* an O vacancy with added F near the interface of amorphous HfO2 on amorphous SiO2 (model 2), 1.0 Å into the amorphous HfO2 from interface 1: HSE (remark: one site in one model; not checked against measurements) binding energy (positive if bound) relative to a free F atom (charge +1 before and after) 6.94 eV, binding energy (positive if bound) relative to a free F atom (Fermi level at the CBM of amorphous HfO2) 5.25 eV
* ZnGaInO$_{4}$ (P2/m, No. 10), W substituting for In paired with an O self-interstitial, ordered-cation cell, In site, coordination number 6 (O), d$_{avg}$ = 2.19 Å, M = 1 μB (q = +2), M = 0 μB (q = +1), metastable at q = +1: r²SCAN (remark: one charge is never the lowest (negative U); from an extrapolated curve; such values missed their lab check) relaxation energy (charge +2, from the geometry of charge +1) 1.09 eV, Huang Rhys factor (charge +2, from the geometry of charge +1) 46
* amorphous multicomponent oxide with In, Ga and Zn cations in a mole ratio of 3:1:1, O atom (bonded to 3 In; to 3 In and 1 Ga without the defect; 1.93 Å from the defect) at an O vacancy (charge +2; the missing O was bonded to 2 In and 1 Ga; nearest metals Ga at 2.1 Å, In at 2.2 Å, In at 2.3 Å, In at 3.1 Å and Zn at 3.4 Å): r²SCAN (remark: not checked against measurements; a learned potential made the glass; without the cell's charged background, about 0.2 eV higher per unit of positive charge; with the core hole its sign may differ) initial-state O 1s binding-energy shift (relative to its element's mean in the defect-free film) -0.20 eV, initial-state O 1s binding-energy shift (relative to the same atom without the defect) -0.21 eV
* restructured bare β-Si$_{3}$N$_{4}$(0001) surface, one impact of a neutral 5 eV O atom, perpendicular impact, aimed 1.78 Å laterally from a N atom lying 0.8 Å beneath the top and 0.46 Å from a Si atom 1.9 Å beneath the top, 0 K slab: RPBE on r²SCAN geometries (remark: not checked against measurements; one trajectory, not a mean) lasting energy change (of the relaxed slab holding the O and whatever left it, at rest, over the untouched slab and the free projectile) -2.88 eV
* inward diffusion of C at the Si/Ti-terminated C54-TiSi2(131) surface, axes a < b < c, 1.4 C atoms/nm², from its most stable site on the surface to that up to 2.15 Å deep: r²SCAN+rVV10 on rescaled rev-vdW-DF2 geometries (remark: not checked against measurements; the highest saddle may be that of a move along the surface; the saddle leads to a state with a displaced host atom) overall barrier (without zero-point energy) 0.66 eV
* α-cristobalite SiO$_{2}$(101) slab bearing 4.9 single silanols (≡Si-OH) per square nanometer of surface, band of the O-H stretch of weakly hydrogen-bonded OH bonded to Si (the lower in wavenumber of 2 such; 3 modes per cell) at the reacting site before the step O-SiMe3* + WF6 → O-WF5* + SiMe3F (earlier: SiMe3(NMe2) binds at O-H and loses NMe2 as HNMe2), 1.6 nm² per periodic cell: r²SCAN+rVV10 (remark: such values missed their lab check in r2SCAN+rVV10) harmonic wavenumber of the band's lowest mode 3689 cm-1, harmonic wavenumber of the band's highest mode 3697 cm-1
* monoclinic HfO2 (P21/c), Sr on Hf's site next to interstitial H, charge 0, spin 1/2, about C1 symmetry, nucleus: Hf with 7 O at 2.03 to 2.28 Å, 3.91 Å from the atom with the most spin: DD-PBE0 on HSE06 geometries (remark: this charge is never the stable one) net spin on the atom (in its Voronoi cell) 0.007 electrons
* single W adatom on the Mo(110) surface whose outermost layer is one-quarter Mg: r²SCAN+rVV10 (remark: the added element's arrangement is assumed) distance to the nearest Mo atom (at the easiest hop's saddle) 2.21 Å, height above the clean surface's outermost atom (at the easiest hop's saddle) 1.45 Å, Bader charge (at the easiest hop's saddle) -0.47 e, magnitude of its Hirshfeld spin moment (at the easiest hop's saddle) 1.88 μB
* reactant complex of the gas-phase silylation Co(tmeda)Cl2 + SiHCl3 → Co(SiCl3)(tmeda)Cl + HCl, quartet; tmeda: tetramethylethylenediamine: ωB97X-D3(BJ) Co-Cl distance (bond that the reaction breaks) 2.23 Å, Co-Cl Mayer bond order (bond that the reaction breaks) 0.79, H-Si distance (bond that the reaction breaks) 1.46 Å, H-Si Mayer bond order (bond that the reaction breaks) 0.95, Co-Si distance (bond that the reaction forms) 4.42 Å, Co-Si Mayer bond order (bond that the reaction forms) 0.00
* SiH$_{3}$N(CH$_{3}$)$_{2}$* on Mo$_{3}$Si(110) (Si-terminated) with 5.9 I per nm² pre-adsorbed, slab cell with a surface area of 1.35 nm²: rev-vdW-DF2 (remark: a rough estimate, and no saddle; the path's top lies elsewhere) energy to press the molecule through the layer, relative to the gas 1.00 eV
* monoclinic ZrO2 (P21/c), Mg on Zr's site next to Ta on Zr's site, charge -2, spin 1/2, about C1 symmetry, nucleus: Ta with 7 O at 2.00 to 2.25 Å, part of the defect and with the most spin: PBEsol on HSE06 geometries net spin on the atom (in its Voronoi cell) 0.456 electrons
* amorphous multicomponent oxide with In, Ga and Zn cations in a mole ratio of 2:3:1, O atom (bonded to 1 In, 2 Ga and 1 Zn at 1.85 to 2.33 Å), defect-free, melt-quenched sample 4: r²SCAN (remark: such values missed their lab check; a learned potential made the glass) quadrupole coupling C_Q of ¹⁷O 2.60 MHz, field-gradient asymmetry η 0.54
* a Ga dangling bond (backed by three N) with added F near the interface of Si3N4 on the polar faces of GaN, 0.6 Å into the GaN from interface 1, the Ga face, (0001), of GaN against Si3N4: HISS (remark: one site in one model; the site was built around H, so may be tight; a lower structure may be missing; not checked against measurements) passivation reaction energy (negative if exothermic) exchanging atoms with F2 molecules (Fermi level at mid-gap of GaN) -4.20 eV, passivation reaction energy (negative if exothermic) from HF, releasing 1/2 H2 (Fermi level at mid-gap of GaN) -1.16 eV
* WC (P$\bar{6}$m2, No. 187), dissolved Ti, chemical potentials bounded by the elemental phases or spontaneous vacancy formation, competing compounds not considered: r²SCAN (remark: not checked against measurements) equilibrium activation energy of diffusion as an interstitial, from its most stable site (W-rich) 11.35 eV, equilibrium activation energy of diffusion as an interstitial, from its most stable site (C-rich) 11.81 eV
* hydroxylated α-Al$_{2}$O$_{3}$(0001) (15.3 bridging OH/nm²), Cl atom (in Cl4Si2; bonded to Si; accepting an H bond from O; one of 3 alike) of the adsorbed product of the step O-H* + O-Si(SiCl3)Cl2* → (O)2Si(SiCl3)Cl* + HCl (earlier: Si2Cl6 binds at O-H and loses Cl as HCl; SiCl3 = trichlorosilyl), surface coverage 0.73 nm⁻²: HSE06 ΔSCF on r²SCAN+rVV10 geometries (remark: its lab check passed, but had no case like this; the product may have lower forms) core-level Cl 2p3/2 binding energy (from the vacuum level of the adsorbate-free surface, calibrated to one measured line) 204.37 eV
* Au/Al(111) (single adatom, 1.5% biaxial tensile strain): r²SCAN+rVV10 (remark: this method missed its lab check on metal adatoms) adsorption energy from the free atom (negative if bound) -3.768 eV
* ZnO (wurtzite), Na content 8.33% and B content 8.33% of cation sites, zero external stress, random alloy modelled by one Zn$_{40}$Na$_{4}$B$_{4}$O$_{48}$ SQS: GGA-PBEsol (remark: not checked against measurements) longitudinal sound speed along c at open circuit 6.07 km/s
* fluorinated wurtzite ZnO(10-10), with 11.9 F per nm², band of the symmetric Zn-F stretch of F bonded to two Zn (4 modes per cell), 1.3 nm² per periodic cell: r²SCAN+rVV10 (remark: such values missed their lab check in r2SCAN+rVV10) harmonic wavenumber of the band's lowest mode 407 cm-1, harmonic wavenumber of the band's highest mode 439 cm-1
* non-crystalline In$_{2}$O$_{3}$, reaction In-O + HBr → In-Br + H-O of one molecule with one In-O bond, local geometry of one site picked for low-energy transition and final states: 2.07 Å bond from the attacked In (5 O ligands) to the leaving O (bound to 3 In, angles to the bond 93° and 115°): PBE0-D3(BJ) on r²SCAN+rVV10 geometries (remark: a learned potential made the glass) computed gap of the cell at Γ (before the molecule comes) 2.91 eV
* TiN (Fm$\bar{3}$m, No. 225), Be diffusion via vacancies, on the Ti sublattice, in a pair with one Ti vacancy: r²SCAN (remark: this method missed its lab check) activation energy of diffusion at a fixed vacancy concentration 2.95 eV
* a-InZnO (In:Zn = 2:1), Zn atom (bonded to 4 O; 3.96 Å from the defect) at an O vacancy (charge +2; the missing O was bonded to 3 In; nearest metals In at 2.0 Å, In at 2.5 Å, In at 3.4 Å, In at 3.5 Å and In at 3.7 Å): HSE06 on r²SCAN geometries (remark: such values missed their lab check; a learned potential made the glass) quadrupole coupling C_Q of ⁶⁷Zn 21.9 MHz
* reaction chd* → cyclo[CH2CHCHCHCHCH]* + H* on Ru(0001) precovered with 1.9 (MeCp) per nm², 1.59 nm² cell, chd: 1,3-cyclohexadiene: RPBE//rev-vdW-DF2 (remark: the clean surface's cell may differ in width) energy of the transition state less that on the clean surface, both relative to the gas 0.83 eV
* one adsorbed Zn atom on the bare (110) surface of RuO$_{2}$, not reacted with the substrate: GGA-PBEsol (remark: the same calculation in r2SCAN+rVV10 missed its lab check; the slab's magnetism may be an artefact) binding energy against the free atom (positive if bound) 1.20 eV
* ferroelectric Pca2_1 ZrO$_{2}$(001) film sandwiched between W(110) electrodes under short-circuit conditions, 8 cation planes thick, bcc W strained to fit the film, abrupt single-domain model, polarization counted from cubic fluorite, with 1/2 O added for each outermost cation at its top interface, at the bottom electrode: TASK on r²SCAN+rVV10 geometries (remark: the same calculation in r2SCAN+rVV10 missed its lab check; includes any change in the interface's bonding) change in the electron barrier on polarization switching (pointing away from the electrode minus toward it) -0.42 eV